Calculated properties

r²SCAN run on HfFe5B2 (Immm, No. 71) finished: sizes of spin moments (with spin-orbit coupling, Hf) = 0.19 μB, sizes of spin moments (with spin-orbit coupling, Fe) = 2.34 μB, sizes of spin moments (with spin-orbit coupling, B) = 0.18 μB, net spin moment (with spin-orbit coupling) = 10.88 μB per formula unit
r2SCAN+rVV10 run on K3CeBi2Te6 (C2/m, No. 12) finished: sizes of spin moments (with spin-orbit coupling, Ce) = 1.04 μB, net spin moment (with spin-orbit coupling) = 0.99 μB per formula unit